Calculated properties

crystal	space group	case	method	remark	result
AlInScN₃	P3m1, no. 156	-	LDA (VWN)	doubtful	hole mass (harmonic mean over directions) 0.703 m_e
VZrSb	I4/mmm, no. 139	-	HSEsol+SOC	-	density of states within about 0.2 eV of the Fermi level 0.383 states/eV per atom
Lu2TaNbSe8	C2	-	BEEF-vdW	-	density of states within about 0.4 eV of the Fermi level 0.108 states/eV per atom
wolframite-type ScTaO4	P2/c	-1% uniaxial strain along [010]	GGA-PBEsol	-	energy relative to the unstrained cell 0.599 meV/atom; uniaxial stress, positive in tension -1.660 GPa